DFT results

crystal; space group; case; theory; remark; result
NaSr2Nb4Zn12; R3m, No. 160; -; r²SCAN+rVV10; -; "density 6.09 g/cm³; energy above competing phases 109 meV/atom; cohesive energy 2.87 eV/atom; states at Fermi level 0.43 per eV per atom"
NaSr3SbO6; C2/c, No. 15; -; DFT-HSE06; -; theoretical band gap 4.3 eV
Zn4OTe2S; I-4; -; HSE06+D3; -; volume 20 Å³ per atom
RuIr4Pd2Hg2CdGa6; Pmm2, No. 25; -; DFT-r2SCAN; -; "density 13.48 g/cm³; energy above competing phases 33 meV/atom; cohesive energy 4.28 eV/atom; states at Fermi level 0.24 per eV per atom"
ReTeSe; F-43m, No. 216; -; DFT-HSE06; -; theoretical least direct gap 1.12 eV
ScNiRh2B(110); P4/mmm, No. 123; without spin polarization; DFT-r2SCAN; -; surface energy 2.4 J/m²
VSbO5; P41212, No. 92; -; DFT-r2SCAN; -; volume 16 Å³ per atom
ScTa3C4(01-18); R-3m, No. 166; -; DFT-r2SCAN; on (01−18), N next to Sc, H to C and Sc; "barrier to splitting gaseous NH3 in r2SCAN 0.09 eV; barrier to splitting adsorbed NH3 in r2SCAN 1.11 eV; transition-state energy for splitting NH3 in r2SCAN 0.09 eV"
Ru2W3O12; Cmm2, No. 35; -; DFT-r2SCAN; -; formation energy -1.8 eV per atom
Ca2MgCdS4; P2/m, No. 10; -; G0W0 from r²SCAN (with r²SCAN's spin-orbit coupling added); -; "theoretical least direct gap by G0W0 with spin-orbit coupling 4.48 eV; theoretical excess of the least direct gap over the band gap by G0W0 with spin-orbit coupling 0.10 eV"
CdSiP2; Pna21, No. 33; -; DFT-r2SCAN; -; volume 21 Å³ per atom
Hf6Pd16Ge7; Fm-3m, No. 225; -; DFT (LDA); -; bulk modulus 200 GPa
Fe2AlB2; P4/mbm, No. 127; -; DFT-r2SCAN; -; formation energy -0.3 eV per atom
AuGa19Sn5O40; Cm, No. 8; -; r²SCANh; -; density 6.07 g/cm³
MnC2O4·2H2O; C2/c, No. 15; -; r²SCAN+U+rVV10; -; "density 2.45 g/cm³; energy above competing phases 49 meV/atom"
LuTi2O5F; Pnma, No. 62; ion: Cu, by: interstitial, directions: 1; r²SCAN (on a learned potential's structures, which DFT didn't relax again where its forces were small, with any size correction from that potential's own relaxations); -; migration barrier for interstitial Cu along the easiest path 1.95 eV
TaNS; P213, No. 198; -; DFT-HSE06; -; theoretical band gap 2.5 eV
c-BP; -; point defect H_{i}; the study of a defect (r²SCAN, against HSE06's band edges, with one trapped carrier's self-interaction removed); -; defect's formation energy in mid-gap, under the growth that favours it 3.31 eV
MnV2Te3; P63/mcm; -; DFT-HSE06; -; "theoretical least direct gap 1.54 eV; theoretical band gap with spin-orbit coupling 1.38 eV"
Fe8SnSe18; C2/c, No. 15; -; DFT-PBEsol; -; magnetic moment 0.0 μB per atom
Hf19C12Te5; P3m1, No. 156; -; DFT-r2SCAN; -; "density 12.11 g/cm³; energy above competing phases 62 meV/atom; cohesive energy 7.13 eV/atom; states at Fermi level 0.27 per eV per atom"
ZnTa2N4(111); Fd-3m, No. 227; -; DFT-r2SCAN; -; surface energy 1.7 J/m²
K3NaFe2O8; C2/c, No. 15; -; DFT-HSE06; -; theoretical band gap 3.5 eV
wurtzite MgS; -; -; DFT-HSE06; -; theoretical least direct gap 4.57 eV